DFT results

Ir5Ru (P4/mmm) by HSE06 hybrid DFT (remark: doubtful: it includes the strain energy of another functional's geometry) -> heat of formation 0.00 eV/atom
Ti4CO (P2/m) by DFT (PBEsol) -> heat of formation -1.31 eV/atom
tetragonal Co2TaTiGe2 (P4mm) by DFT-LDA -> heat of formation -0.57 eV/atom
Ba3Sr5Sn16 (Pm) by r2SCAN meta-GGA -> heat of formation -0.56 eV/atom
tetragonal GaZnPt2Sr (I-4m2) by r2SCAN meta-GGA -> heat of formation -0.83 eV/atom
La4Au2Zn5Ag (Fmm2) by r²SCAN+SOC (remark: doubtful: it includes the strain energy of another functional's geometry) -> heat of formation -0.55 eV/atom
VNiGa2 (P4/mmm) by HSE06 hybrid DFT -> heat of formation -0.38 eV/atom
rhombohedral Sn3S3Se2Te (R3) by rVV10 -> heat of formation -0.33 eV/atom
Mo3Cu2 (I4/mmm) by SevenNet-l3i5 (machine-learned potential) (remark: doubtful: it relaxed to a cell whose proportions differ from the given one's by over 8%) -> heat of formation 0.17 eV/atom
hexagonal SnTa2 (P63/mmc) by PET-OMat-S (machine-learned potential) -> heat of formation 0.20 eV/atom
cubic Al4SbBi3 (P-43m) by r2SCAN meta-GGA -> heat of formation -0.07 eV/atom
triclinic Hf2S4Br3Cl (P1) by r2SCAN meta-GGA (remark: doubtful: it includes the strain energy of another functional's geometry) -> heat of formation -1.46 eV/atom